Simulation summary

Experimentally, ZnIn2S4 (layered hexagonal) has a density of 4.38 g/cm³. Calculations on ZnIn2S4 (space group Cmmm) with PBE yield a density of 4.62 g/cm³, an energy above competing phases of 224 meV/atom, a cohesive energy of 2.98 eV/atom and a states at Fermi level of 0.44 per eV per atom.

Calculations on Na₂CoGeO₄ (space group Pmn2₁, #31) with r²SCAN+U yield a formation energy of -1.8 eV/atom.

With r²SCAN, we obtain for SnGeS₂ (space group Pmc2₁, #26) a formation energy of -0.4 eV/atom.

Calculations on Lu₂Ni₂Ge (space group Immm, #71) with r²SCAN yield a magnetic moment of 0.0 μB/atom.

With r²SCAN, we obtain for Li4SiBr8 (space group P-42m) a magnetic moment of 0.0 μB/atom.

Calculations on Cs₂MnTeO₆ (space group Imm2, #44) with r²SCAN+U yield a formation energy of -1.6 eV/atom.

Calculations on CoGa3 (space group P42/mnm) with r²SCAN yield a density of 7.28 g/cm³, a cohesive energy of 3.50 eV/atom and a states at Fermi level of 0.20 per eV per atom.

With r²SCAN, we obtain for BeSiAsP (space group I2₁2₁2₁, #24) a shear modulus of 70 GPa and a Young's modulus of 167 GPa.

With r²SCAN, we obtain for W₈B₂C₇ (space group R3̄m, #166) a density of 15.05 g/cm³, an energy above competing phases of 23 meV/atom, a cohesive energy of 7.80 eV/atom and a states at Fermi level of 0.13 per eV per atom.

With PBE0, we obtain for YbClF (space group P4/nmm) a volume of 18 Å³/atom.

With r²SCAN+rVV10, we obtain for Cs₂PoI₆ (space group Fm3̄m, #225) a density of 5.02 g/cm³, an energy above competing phases of -84 meV/atom and a cohesive energy of 2.43 eV/atom.

With r²SCAN, we obtain for hexagonal yttrium oxysulfide (space group P3̄m1, #164) a bulk modulus of 127 GPa.

Calculations on BaMnSb₂ (space group Imm2, #44) with HSE06 yield a theoretical band gap of 0.5 eV.

With HSE06, we obtain for TlAg₃S₂ (space group P3̄m1, #164) a theoretical band gap of 2.2 eV.

With r²SCAN, we obtain for MgTi₂H₆ (space group Immm, #71) a volume of 8 Å³/atom.

Calculations on NaHgF₄ (space group I4̄m2, #119) with HSE06 yield a volume of 17 Å³/atom.

Calculations on chalcopyrite-type CuPN₂ with r²SCAN yield a theoretical band gap of 2.1 eV.

Calculations on SrPtAl₂Si (space group I4mm, #107) with PBE yield a volume of 20 Å³/atom.

Calculations on Li₃NiF₆ (space group C2/m, #12) with r²SCAN+U yield a volume of 10 Å³/atom.

With rev-vdW-DF2, we obtain for SiHBr₃·H₂O (space group P1, #1) a formation energy of -0.7 eV/atom.

Calculations on TlScSnS₃ (space group P3m1, #156) with r²SCAN yield a formation energy of -1.2 eV/atom.

With HSE06, we obtain for Sr2Hf2Ta2O11 (space group P21/c) a theoretical band gap of 5.2 eV.

Calculations on Ta2TeSe3 (space group R3m) with optB86b-vdW (remark: the magnetic order is undecided) yield a magnetic moment of 0.1 μB/atom.

With r²SCAN, we obtain for Ag₂BaHg₂O₄ (space group P4/nbm, #125) a formation energy of -0.9 eV/atom.